Calculated properties

At the MACE-MPA-0+D3(BJ) (machine-learned potential) level, a (010)-oriented surface of GaAl2PAs2 (space group Imm2) (12.0 Å thick) shows a surface energy of 0.90 J m-2.

At the HSE06@PBE level, a (100)-oriented surface of tetragonal ZrO2 (10.8 Å thick) shows a calculated smallest direct gap of 5.435 eV. In experiments on ZrO2 (tetragonal, P42/nmc), the smallest direct gap is 5.87 eV (film, nanostructure, 5 nm layers in Al2O3 nanolaminate, Al2O3 absorption subtracted, optical transmission and reflection).

At the r2SCAN+D3(BJ) level, a 2D form of TaWMoS6 (space group Cm) (1 monolayer) shows an average nearest-neighbor distance of 2.411 Å, a thickness t measured between outermost atomic centres of 3.113 Å, a cell parameter a of 3.240 Å and a lattice parameter b of 16.82 Å.

According to DFT-PBE, the (100) surface of CaMnBi2 (space group P4/nmm) (6.8 Å film) (remark: not the ground state) has a magnetic moment of 0.65 μB per atom.